crystal, system, functional, Ek of SiH normal to the surface (t = 66.25 fs) [eV], Ek of SiH normal to the surface (t = 86.55 fs) [eV]
"Si₀.₅Ge₀.₅ (100) (2×1) dimer-reconstructed surface, one H per dimer atom, with 3.3 extra O/nm²", "recoil ejection of SiH from the surface, 15.58 eV recoil of SiH as a whole along the outward surface normal, with 1 Si-Ge and 2 Si-O bonds to the surface and Si 1.36 Å below the highest atom, 1.22 nm² cell, 0 K, single trajectory", r2SCAN molecular dynamics, 1.07, 0.74